Computed values

tetragonal CdFe$_{2}$O$_{4}$ (I4$_{1}$/amd, #141) was studied in PET-OMat-S (machine-learned potential) (remark: doubtful), where its minimum optical phonon frequency ω$_{min}$ at the Γ point (imaginary modes negative) equals 114.0 cm^-1.
Within PBEsol, SnSi4C5 (I-4m2) (at 5 GPa) is found to have a relative volume change of -2.335 %.
Within PBE, monoclinic CuGaO$_{6}$Si$_{2}$ (C2/c, #15) is found to have a theoretical VBM–CBM gap of 1.88 eV.
orthorhombic B$_{2}$NSb (Cmm2, #35) was studied in PBE+D3(BJ), where its calculated density equals 4.394 g/cc, its avg. NN distance r$_{NN}$ equals 1.632 Å, its cell parameter a equals 2.911 Å, its cell length b equals 7.167 Å, its unit-cell edge length c equals 5.703 Å and its average Sb-site bond length (3 nearest neighbors) equals 2.117 Å.
Within PET-OMAD-S (machine-learned potential), orthorhombic C$_{5}$NbSi$_{2}$Ta$_{2}$ (Imm2, #44) is found to have a V/N of 10.1 Å³/atom.
monoclinic MoNbScV (Pm, #6) was studied in PBE, where its density of states within about 0.2 eV of the Fermi energy equals 1.284 states/eV per atom and its Fermi-surface average of v$_{F}$ equals 2.773 10⁵ m/s.
Within CHGNet 0.3.0 (machine-learned potential), monoclinic O$_{8}$Ti$_{3}$Zr (Cm, #8) (+1% equibiaxial strain in (010)) is found to have a V/N of 12.7 Å³/atom.
Within PBE, monoclinic Hf$_{3}$O$_{8}$Zr (P2/m, #10) (under 3 GPa pressure) (remark: doubtful) is found to have an electron effective mass m* of 0.94 mₑ.
Within r2SCAN, WMo3N2 (Pmm2) is found to have a cell parameter a of 4.276 Å, a cell length b of 4.277 Å, a unit-cell edge length c of 7.882 Å, a calculated density of 11.51 g/cc and an avg. NN distance r$_{NN}$ of 2.096 Å.
Within PBEsol, trigonal C$_{2}$SiTi (P3m1, #156) is found to have a cell parameter a of 3.194 Å, a unit-cell edge length c of 21.04 Å, a calculated density of 3.572 g/cc, an avg. NN distance r$_{NN}$ of 1.931 Å, a minimum first-shell distance around Ti of 1.974 Å and a largest Ti–ligand distance in the first coordination shell of 2.087 Å.
trigonal MoN$_{2}$W (P-3m1, #164) (under 4 GPa pressure) was studied in PET-OMAD-S (machine-learned potential), where its V/N equals 9.8 Å³/atom.
tetragonal B$_{2}$GaN$_{4}$Sc (P-42m, #111) was studied in SevenNet-0 (machine-learned potential), where its V/N equals 9.1 Å³/atom.